| Compound | Symmetry | Case | Functional | Result |
|---|---|---|---|---|
| Si2SnGe | Cc, #9 | +2% axial strain along [001] at fixed cross-section | GFN1-xTB (tight binding) | total energy per atom referenced to zero strain 3.874 meV/atom; uniaxial tensile stress (negative in compression) 2.482 GPa |
| Y2CN2O2 | P6_3/mmc, #194 | +0.75% uniaxial strain parallel to [0001] | GGA-PBEsol | total energy per atom referenced to zero strain 0.453 meV/atom; uniaxial tensile stress (negative in compression) 1.419 GPa |
| PbS2 | I4/mcm, #140 | +3.6% axial strain along [100] at fixed cross-section | r²SCAN+SOC | total energy per atom referenced to zero strain 6.945 meV/atom; uniaxial tensile stress (negative in compression) 2.478 GPa |
| CdMgSSe | Pmm2, #25 | -0.8% (010) biaxial strain | r²SCAN | total energy per atom referenced to zero strain 0.987 meV/atom; average in-plane normal stress (+ tensile, − compressive) -0.677 GPa |